First-principles data

Compound & Symmetry & System & Theory & Computed direct band gap [eV] & experimental value \\
\hline
BaZnP & C2/m & (110) surface plane, 11.7-Å-thick slab & HSEsol+SOC & 0.894 & - \\
In$_3$P$_2$As & C2 & - & evGW0@r2SCAN & 1.024 & - \\
ordered Si$_{0.5}$Ge$_{0.5}$ & P2$_1$/m & - & HSE06 & 1.087 & - \\
chalcopyrite CuGaTe2 & I-42d & (110) surface, 4.2 Å film & HSE06 & 2.188 & bulk CuGaTe2 (chalcopyrite, I-42d): band gap = 1.2 eV (300 K) \\